{"compound": "protolytic ligand exchange Al(CH3CH(CH3)O)(CH3)2 + CH3SH → Al(CH3CH(CH3)O)(CH3S)(CH3) + CH4 in the gas phase", "method": "ωB97M-V//ωB97X-D3(BJ)", "298 K reaction enthalpy [kJ mol⁻¹]": -103.5, "Gibbs free energy of reaction at 100 °C and 1 bar [kJ mol⁻¹]": -86.3, "Gibbs free energy of reaction at 200 °C and 1 bar [kJ mol⁻¹]": -81.3, "Gibbs free energy of reaction at 300 °C and 1 bar [kJ mol⁻¹]": -76.2, "Gibbs free energy of reaction at 400 °C and 1 bar [kJ mol⁻¹]": -70.9}